With ωB97X-D3(BJ), we obtain for gaseous InH2⁻ (singlet, anion of: indium dihydride) a centre-to-ligand In–H distance of 1.881 Å and a H–In–H angle of 93 deg.
With ωB97X-D3(BJ), we obtain for gaseous InH2Me (name: dihydrido(methyl)indium) a centre-to-ligand In–H distance of 1.726 Å, a r(In-C) of 2.146 Å, a minimum bond angle θ(C–In–H) of 120 deg, a ∠(C–In–H)_max of 121 deg and a H–In–H angle of 119 deg.
With PBE0-D3(BJ), we obtain for gaseous InH2(hmds) (hmds: bis(trimethylsilyl)amido) a R(In-H), central atom-ligand of 1.717 Å, a R(In-N), central atom-ligand of 2.057 Å, an IAO net atomic charge on the central indium atom of 0.73 e and a net atomic charge of the central indium atom by Bader partitioning of 1.27 e.
Calculations on gaseous InH2(PH3)⁺ (singlet, cation of: dihydrido(phosphine)indium) with ωB97X-D3(BJ) yield a centre-to-ligand In–H distance of 1.675 Å, a r(In-P) of 2.669 Å, a H–In–H angle of 151 deg and an angle between the In–H and In–P bonds of 104 deg.